Computed values

zinc blende aluminum arsenide (F-43m), S_As, charge state +1 / DFT-PBEsol / on-site force constant of S (in any direction) 6.7 eV/Å²
β-Ga2O3 (C2/m), S on O's site, threefold (two octahedral Ga neighbors) O site, neutral / DFT-HSE06 / on-site force constant of S (softest direction) 10.4 eV/Å² / on-site force constant of S (intermediate direction) 13.9 eV/Å² / on-site force constant of S (stiffest direction) 23.4 eV/Å²